Computed values

Σ3(112) rhodium grain boundary containing sulfur in interstice 1 and chlorine in interstice 3
functional: HSE06 (on a learned potential's structure, mesh ang: 21)
segregation energy per defect: -1.12 eV
boundary energy: -0.99 J/m²

second structure of the Σ = 11 (332) CSL boundary in rhodium co-doped with C (interstitial position 1 and the compressed lattice site), H (interstitial position 2) and S (the expanded lattice site)
functional: DFT (r2SCAN)
segregation energy per defect: -0.33 eV
boundary energy: 0.8 J/m²
excess volume: 0.866 Å
specific resistance: 0.637 fΩ m²